{"formula": "single layer of Ga2Se3 adopting an α-In2Se3-type lattice", "case": "relaxed from a polar start, fourfold metal below and sixfold above", "xc": "r2SCAN+rVV10", "remark": "not checked against measurements", "shortest gallium–selenium distance for 4-coordinate gallium [angstrom]": 2.32, "longest Ga-Se distance for 4-coordinate Ga [angstrom]": 2.46, "shortest gallium–selenium distance for 6-coordinate gallium [angstrom]": 2.50, "longest Ga-Se distance for 6-coordinate Ga [angstrom]": 2.70}